First-principles data

amorphous In-Ga-Zn oxide (In:Ga:Zn = 2:1:2), O atom (bonded to 2 In and 1 Zn; 3.54 Å from the defect) at an O vacancy (charge +2; the missing O was bonded to 3 In and 1 Zn; nearest metals Zn at 2.0 Å, In at 2.2 Å, In at 2.6 Å, Zn at 2.8 Å and In at 3.2 Å) by DFT (r2SCAN) (remark: not checked against measurements; a learned potential made the glass; without the cell's charged background, about 0.2 eV higher per unit of positive charge; with the core hole its sign may differ) → O 1s BE shift (initial state only) vs. mean O BE of the defect-free film -0.53 eV, initial-state chemical shift of the O 1s XPS binding energy from the same atom's defect-free value 0.06 eV
zircon-type ZrSiO$_4$, H$_\text{i}$–Al$_\text{Si}$ pair, charge +1, spin 1/2, about C1 symmetry, nucleus: O with 1 Si at 1.64 Å and 2 Zr at 2.19 to 2.32 Å, 2.79 Å from the atom with the most spin by PBEsol on HSE06 geometries → isotropic part of the ¹⁷O hyperfine tensor -2.71 MHz, ¹⁷O anisotropic hfi parameter (A∥ − a)/2 -5.36 MHz, e²qQ/h for ¹⁷O -2.08 MHz, integrated spin magnetization in the atom's Voronoi volume 0.032 electrons
α-alumina (No. 167), As$_\text{O}$ defect, M$_{tot}$ = 0 μ_B at q = +3, M$_{tot}$ = 1 μ_B at q = +2, metastable state at q = +2 by HISS (remark: it has rearranged away from the named sites; one charge is never the lowest (negative U); from an extrapolated curve; such barriers missed their lab check, and real ones can be far lower) → classical electron-capture energy barrier from the crossing of the configuration-coordinate curves, initial charge +3 0.91 eV
the reaction PtCl2(CO)2* → PtCl(CO)2* + Cl* on Si-terminated PtSi(011) (axes b < a < c) precovered with 15.8 Si per nm², 1.58 nm² cell by harmonic transition-state theory on r2SCAN+rVV10//rev-vdW-DF2 (remark: the same calculation in rev-vdW-DF2 missed its lab check on clean surfaces' barriers; the barrier may be too high, as the path starts above the reactants' lowest state; the saddle has no imaginary mode on a rigid slab; the search may have missed a lower arrangement of the layer; the saddle is mainly another motion than the bond's breaking; may be too fast, as any rise to the separated fragments isn't counted) → log₁₀ of the surface reaction probability per collision from the gas phase at 300 °C 0.0
bare Ru(0001) surface, band of the skeletal bend at CH bonded to two C and Ru (mixed with the bend of CH bonded to two C and Ru; skeletal bend at Ru bonded to two C and 9 Ru; the 2nd highest in wavenumber of 3 such; one mode per cell) at the reacting site after the step RuCp2 → Ru(C5H5)* + C5H5*, cell area 1.0 nm² by r2SCAN+rVV10 (remark: such values missed their lab check in r2SCAN+rVV10; the product may have lower forms) → wave number (harmonic) 767 cm^-1
surface decomposition of SiBr$_2$N(CH$_3$)$_2$* to SiBrN(CH$_3$)$_2$* + Br* on the Si termination of Mo$_5$Si$_3$(110) by optB88-vdW//rev-vdW-DF2 (remark: not checked against measurements) → energy of reaction with all species adsorbed separately -0.69 eV
MgAl2O4 spinel (Fd-3m), vanadium (V, which isn't a vacancy) on Mg's site by DD-RSH-CAM → shortest V–O bond length, q = 0 2.01 angstrom, V off-site displacement, q = 0 0.03 angstrom, shortest V–O bond length, q = -1 1.99 angstrom, V off-site displacement, q = -1 0.30 angstrom
4H-silicon carbide (No. 186), S$_\text{C}$–As$_\text{Si}$ pair, lowest-energy configuration for each charge state by DD-r2SCAN (remark: the pair may not be bound; not checked against measurements) → minimum principal component of the elastic dipole tensor, charge state +2, Fermi level at the valence band maximum (positive for expansion) 15.5 eV, elastic dipole P$_{mid}$ (intermediate eigenvalue, positive for outward expansion of the crystal), charge +2, E$_F$ = VBM 21.4 eV, highest elastic dipole principal value for the defect with charge +2, Fermi level at the top of the valence band (expansion positive) 21.4 eV
gallium nitride (GaN), B$_\text{Ga}$–As$_\text{N}$ pair, charge +4, C1 symmetry, local vibrational mode: the 2nd highest of 5 found about its light atoms by DFT (r2SCAN) (remark: further local modes may be missing) → proportion of the vibrational mode's kinetic energy localised on the boron of the defect 0.65, fractional contribution to the kinetic energy of the mode from one nitrogen atom located 1.47 Å from the defect boron 0.21, fractional contribution to the kinetic energy of the mode from one nitrogen atom located 1.44 Å from the defect boron 0.10, inclination to the c axis of the motion of the boron atom in the defect 39 deg
clean NiSi(010) slab (Miller indices referred to the Pnma cell with b shortest), C atom (bonded to H and 2 C, and to Si of the surface; one of 2 alike) of intact adsorbed CpH, coverage 0.89 × 10¹⁴ cm⁻² by r2SCAN ΔSCF on r2SCAN+rVV10 geometries (remark: not checked against measurements; the thin slab distorts; the surface is metastable, as it has a lower form) → core-level C 1s binding-energy shift (relative to C bonded to H and 2 C in gaseous CpH, C-C 1.35 to 1.49 Å, after adding the adsorbate-free surface's work function) -1.29 eV, initial-state part of the C 1s shift (relative to C bonded to H and 2 C in gaseous CpH, C-C 1.35 to 1.49 Å, after adding the adsorbate-free surface's work function) 1.03 eV, final-state (screening) part of the C 1s shift (relative to C bonded to H and 2 C in gaseous CpH, C-C 1.35 to 1.49 Å, after adding the adsorbate-free surface's work function) -2.32 eV
monoclinic zirconia (No. 14), Mg$_\text{Zr}$–C$_\text{O}$ pair, net charge 0, oxygen site of coordination number 3, defect symmetry C1 by DFT (r2SCAN) → C–O bond length at the defect 1.319 angstrom, total magnetic moment (spin contribution) 2 Bohr magnetons
pristine Mo(110), C atom (bonded to 2 H, C and Si) of intact adsorbed Si(nPr)(OMe)3, coverage 0.65 × 10¹⁴ cm⁻² by r2SCAN on r2SCAN+rVV10 geometries (remark: at best metastable, as a reacted form is lower; the hole is probably overscreened in this small cell; a charge-transfer final state, so the main line may lie higher) → final-state Bader charge of C, including the core-hole charge -1.39 e, screening electrons gained by the adsorbate with the core hole (Bader count, which overstates charge transfer) 0.52